Within r²SCAN+rVV10, K3 Pa2 Te6 Tl1 (C2/m) is found to have a per-atom electron population of the occupied Pa(5f) states of 1.8, a normalized first moment of the occupied Pa 5f projected density of states about the VBM of -0.67 eV, a per-atom electron population of the occupied Te(5s) states of 1.7, a normalized first moment of the occupied Te 5s projected density of states about the VBM of -10.66 eV, a per-atom electron population of the occupied Te(5p) states of 4.6 and a normalized first moment of the occupied Te 5p projected density of states about the VBM of -2.21 eV.
F6 Ir1 K3 (P21/c) was studied in r²SCAN, where its per-atom electron population of the occupied K(3p) states equals 6.0, its normalized first moment of the occupied K 3p projected density of states about the VBM equals -12.98 eV, its per-atom electron population of the occupied Ir(5d) states equals 7.0, its normalized first moment of the occupied Ir 5d projected density of states about the VBM equals -1.74 eV, its per-atom electron population of the occupied F(2p) states equals 5.6 and its normalized first moment of the occupied F 2p projected density of states about the VBM equals -4.83 eV.
Bi1 Ge2 La2 (P4/mbm) was studied in r²SCAN+rVV10, where its per-atom electron population of the occupied Ge(4p) states equals 2.7, its occupied Ge 4p band center relative to the Fermi level equals -2.54 eV, its per-atom electron population of the occupied Bi(6s) states equals 1.7, its occupied Bi 6s band center relative to the Fermi level equals -11.15 eV, its per-atom electron population of the occupied Bi(6p) states equals 3.1 and its occupied Bi 6p band center relative to the Fermi level equals -2.98 eV.
Within r²SCAN+rVV10, Ag2 Cs1 Hf1 Rb1 Se4 (P2) is found to have a per-atom electron population of the occupied Cs(5p) states of 6.0, a normalized first moment of the occupied Cs 5p projected density of states about the VBM of -8.25 eV, a per-atom electron population of the occupied Rb(4p) states of 6.0, a normalized first moment of the occupied Rb 4p projected density of states about the VBM of -11.06 eV, a per-atom electron population of the occupied Ag(4d) states of 9.8 and a normalized first moment of the occupied Ag 4d projected density of states about the VBM of -3.50 eV.
Within r²SCAN, Cu8 Ga2 Mn1 (C2/m) is found to have a per-atom electron population of the occupied Ga(4p) states of 2.8 and an occupied Ga 4p band center relative to the Fermi level of -4.27 eV.
Y8CTe4S3 (R-3m) was studied in r²SCAN, where its per-atom electron population of the occupied Y(4d) states equals 2.1, its per-atom electron population of the occupied C(2p) states equals 3.4, its occupied C 2p band center relative to the Fermi level equals -2.61 eV, its per-atom electron population of the occupied Te(5s) states equals 1.6, its occupied Te 5s band center relative to the Fermi level equals -12.33 eV and its per-atom electron population of the occupied Te(5p) states equals 4.6.
Within r²SCAN, PbV4Se8 (C2/m) is found to have a per-atom electron population of the occupied Pb(6s) states of 1.9, an occupied Pb 6s band center relative to the Fermi level of -7.76 eV, a per-atom electron population of the occupied Pb(6p) states of 1.5, a per-atom electron population of the occupied V(3d) states of 3.7, an occupied V 3d band center relative to the Fermi level of -2.08 eV and a per-atom electron population of the occupied Se(4p) states of 4.5.
BaRh5Sb3 (Cmcm) was studied in r²SCAN, where its per-atom electron population of the occupied Sb(5p) states equals 3.4 and its occupied Sb 5p band center relative to the Fermi level equals -3.97 eV.
Cs2CdCr4O14·2H2O (P-1) was studied in r²SCAN, where its per-atom electron population of the occupied Cs(5p) states equals 6.0, its normalized first moment of the occupied Cs 5p projected density of states about the VBM equals -5.38 eV, its per-atom electron population of the occupied Cd(4d) states equals 9.9, its normalized first moment of the occupied Cd 4d projected density of states about the VBM equals -5.65 eV, its per-atom electron population of the occupied Cr(3d) states equals 3.9 and its normalized first moment of the occupied Cr 3d projected density of states about the VBM equals -3.43 eV.
Within r²SCAN, Fe2 La3 Sn7 (Cmmm) is found to have a per-atom electron population of the occupied Sn(5s) states of 1.4, an occupied Sn 5s band center relative to the Fermi level of -7.46 eV, a per-atom electron population of the occupied Sn(5p) states of 2.7 and an occupied Sn 5p band center relative to the Fermi level of -2.73 eV.
Within r²SCAN, MgCu2Zn6 (Immm) is found to have a per-atom electron population of the occupied Cu(3d) states of 9.8, an occupied Cu 3d band center relative to the Fermi level of -3.15 eV, a per-atom electron population of the occupied Zn(3d) states of 10 and an occupied Zn 3d band center relative to the Fermi level of -7.74 eV.
Y2Cu4InGe3 (P-4m2) was studied in r²SCAN, where its per-atom electron population of the occupied Y(4d) states equals 2.1, its occupied Y 4d band center relative to the Fermi level equals -2.56 eV, its per-atom electron population of the occupied Cu(3d) states equals 9.7, its occupied Cu 3d band center relative to the Fermi level equals -3.56 eV, its per-atom electron population of the occupied In(5s) states equals 1.1 and its occupied In 5s band center relative to the Fermi level equals -6.33 eV.
La2NiSi3 (P6/mmm) was studied in r²SCAN, where its per-atom electron population of the occupied Si(3p) states equals 2.9 and its occupied Si 3p band center relative to the Fermi level equals -3.02 eV.
Ir1 Pd1 Rh6 (C2/m) was studied in r²SCAN, where its per-atom electron population of the occupied Rh(4d) states equals 8.1, its occupied Rh 4d band center relative to the Fermi level equals -3.08 eV, its per-atom electron population of the occupied Ir(5d) states equals 7.8, its occupied Ir 5d band center relative to the Fermi level equals -3.77 eV, its per-atom electron population of the occupied Pd(4d) states equals 9.1 and its occupied Pd 4d band center relative to the Fermi level equals -3.45 eV.
Tutton's salt (NH4)2Mg(SO4)2·6H2O was studied in r²SCAN+rVV10, where its per-atom electron population of the occupied N(2p) states equals 4.2, its normalized first moment of the occupied N 2p projected density of states about the VBM equals -6.47 eV, its per-atom electron population of the occupied H(1s) states equals 0.4, its normalized first moment of the occupied H 1s projected density of states about the VBM equals -6.68 eV, its per-atom electron population of the occupied S(3p) states equals 1.2 and its normalized first moment of the occupied S 3p projected density of states about the VBM equals -5.55 eV.
Ir1 Li7 O6 (R3) was studied in r²SCAN, where its per-atom electron population of the occupied Ir(5d) states equals 6.4, its normalized first moment of the occupied Ir 5d projected density of states about the VBM equals -4.61 eV, its per-atom electron population of the occupied O(2p) states equals 5.2 and its normalized first moment of the occupied O 2p projected density of states about the VBM equals -3.41 eV.
Within r²SCAN, K2UO2F4 (C2/m) is found to have a per-atom electron population of the occupied O(2p) states of 4.4, a normalized first moment of the occupied O 2p projected density of states about the VBM of -1.76 eV, a per-atom electron population of the occupied F(2p) states of 5.5 and a normalized first moment of the occupied F 2p projected density of states about the VBM of -2.35 eV.
Within r²SCAN, Ga1 Mg5 Pd4 (P4/mmm) is found to have a per-atom electron population of the occupied Pd(4d) states of 9.7, an occupied Pd 4d band center relative to the Fermi level of -3.25 eV, a per-atom electron population of the occupied Ga(4s) states of 1.6, an occupied Ga 4s band center relative to the Fermi level of -6.04 eV, a per-atom electron population of the occupied Ga(4p) states of 2.8 and an occupied Ga 4p band center relative to the Fermi level of -3.03 eV.
As1 Si1 Ta1 (P4/nmm) was studied in r²SCAN, where its per-atom electron population of the occupied Ta(5d) states equals 4.2, its occupied Ta 5d band center relative to the Fermi level equals -3.31 eV, its per-atom electron population of the occupied Si(3p) states equals 2.8, its occupied Si 3p band center relative to the Fermi level equals -4.81 eV, its per-atom electron population of the occupied As(4s) states equals 1.6 and its occupied As 4s band center relative to the Fermi level equals -11.63 eV.
Within r²SCAN, Ca1 In5 Mg2 (I4/mmm) is found to have a per-atom electron population of the occupied In(5s) states of 1.4, an occupied In 5s band center relative to the Fermi level of -5.16 eV, a per-atom electron population of the occupied In(5p) states of 2.4 and an occupied In 5p band center relative to the Fermi level of -2.86 eV.
N2 Ra2 Sr1 (P-3m1) was studied in r²SCAN+rVV10, where its per-atom electron population of the occupied N(2p) states equals 4.7 and its occupied N 2p band center relative to the Fermi level equals -0.53 eV.
Au4 Cu3 Ga1 (Pmma) was studied in r²SCAN, where its per-atom electron population of the occupied Ga(4p) states equals 2.7 and its occupied Ga 4p band center relative to the Fermi level equals -4.46 eV.
Ga1 Ge2 Ir1 (Cmcm) was studied in r²SCAN, where its per-atom electron population of the occupied Ir(5d) states equals 8.0, its occupied Ir 5d band center relative to the Fermi level equals -3.98 eV, its per-atom electron population of the occupied Ga(4s) states equals 1.3, its occupied Ga 4s band center relative to the Fermi level equals -6.53 eV, its per-atom electron population of the occupied Ga(4p) states equals 1.8 and its occupied Ga 4p band center relative to the Fermi level equals -5.25 eV.
Within r²SCAN+rVV10, C16H19NO2 (C2) is found to have a per-atom electron population of the occupied N(2p) states of 3.9 and a normalized first moment of the occupied N 2p projected density of states about the VBM of -6.87 eV.
HfNbCAs (P-6m2) was studied in r²SCAN, where its per-atom electron population of the occupied Hf(5d) states equals 3.0, its per-atom electron population of the occupied Nb(4d) states equals 4.1, its occupied Nb 4d band center relative to the Fermi level equals -3.29 eV, its per-atom electron population of the occupied C(2p) states equals 3.3, its occupied C 2p band center relative to the Fermi level equals -3.95 eV and its per-atom electron population of the occupied As(4s) states equals 1.5.
Ga1 Mn1 Zn3 (C2/c) was studied in r²SCAN, where its per-atom electron population of the occupied Mn(3d) states equals 5.8, its occupied Mn 3d band center relative to the Fermi level equals -2.88 eV, its per-atom electron population of the occupied Zn(3d) states equals 10, its occupied Zn 3d band center relative to the Fermi level equals -7.84 eV, its per-atom electron population of the occupied Ga(4s) states equals 1.6 and its occupied Ga 4s band center relative to the Fermi level equals -6.93 eV.
Ta2 Ti1 W8 (C2/m) was studied in r²SCAN, where its per-atom electron population of the occupied Ti(3d) states equals 2.9, its occupied Ti 3d band center relative to the Fermi level equals -1.60 eV, its per-atom electron population of the occupied Ta(5d) states equals 4.0, its occupied Ta 5d band center relative to the Fermi level equals -2.33 eV, its per-atom electron population of the occupied W(5d) states equals 5.0 and its occupied W 5d band center relative to the Fermi level equals -2.51 eV.
Al1 Pd2 Y1 (P63/mmc) was studied in r²SCAN, where its per-atom electron population of the occupied Y(4d) states equals 1.9, its occupied Y 4d band center relative to the Fermi level equals -2.55 eV, its per-atom electron population of the occupied Pd(4d) states equals 9.3, its occupied Pd 4d band center relative to the Fermi level equals -3.53 eV, its per-atom electron population of the occupied Al(3p) states equals 2.2 and its occupied Al 3p band center relative to the Fermi level equals -2.96 eV.
Within r²SCAN, Fe2 Ir6 Rh1 (P-1) is found to have a per-atom electron population of the occupied Fe(3d) states of 6.5, an occupied Fe 3d band center relative to the Fermi level of -3.31 eV, a per-atom electron population of the occupied Rh(4d) states of 8.2, an occupied Rh 4d band center relative to the Fermi level of -3.30 eV, a per-atom electron population of the occupied Ir(5d) states of 7.9 and an occupied Ir 5d band center relative to the Fermi level of -3.87 eV.
Within r²SCAN, Ag1 Ga3 La2 Pd4 (P-4m2) is found to have a per-atom electron population of the occupied Ag(4d) states of 9.8, an occupied Ag 4d band center relative to the Fermi level of -5.03 eV, a per-atom electron population of the occupied Ga(4s) states of 1.2, an occupied Ga 4s band center relative to the Fermi level of -6.56 eV, a per-atom electron population of the occupied Ga(4p) states of 2.1 and an occupied Ga 4p band center relative to the Fermi level of -2.68 eV.
Within r²SCAN+rVV10, Au1 Bi1 Ca1 Sr1 (F-43m) is found to have a per-atom electron population of the occupied Au(5d) states of 9.9, a normalized first moment of the occupied Au 5d projected density of states about the VBM of -4.18 eV, a per-atom electron population of the occupied Bi(6s) states of 1.8, a normalized first moment of the occupied Bi 6s projected density of states about the VBM of -10.73 eV, a per-atom electron population of the occupied Bi(6p) states of 4.7 and a normalized first moment of the occupied Bi 6p projected density of states about the VBM of -2.06 eV.
Mn1 O6 Pd1 Pt1 (P-31c) was studied in r²SCAN, where its per-atom electron population of the occupied O(2p) states equals 4.8 and its normalized first moment of the occupied O 2p projected density of states about the VBM equals -3.97 eV.